First-principles data

According to DFT (r2SCAN), NbRh4Zn5 [Cmmm] has a formation energy per atom of -0.49 eV/atom.

At the DFT (r2SCAN) level, KHf2TiN4 [R3m] shows a formation energy per atom of -1.58 eV/atom.

At the DFT (r2SCAN) level, BiAsO4 [C2/c] shows a formation energy per atom of -1.28 eV/atom. Measurements on BiAsO4 (phase not stated) find a formation enthalpy of -795.21 kJ/mol (298.15 K).

According to DFT (r2SCAN), Ni7Pt2B8 [C2/m] has a formation energy per atom of -0.21 eV/atom.

According to DFT (r2SCAN), IrSnSb [F-43m] has a formation energy per atom of -0.23 eV/atom.

At the r2SCANh level, InSb31O48 [P1] shows a formation energy per atom of -1.38 eV/atom.

At the DFT (r2SCAN) level, Ca3N26 [P-1] shows a formation energy per atom of -0.16 eV/atom.

At the DFT (r2SCAN) level, HfSnO3 [Pnma] shows a formation energy per atom of -2.62 eV/atom.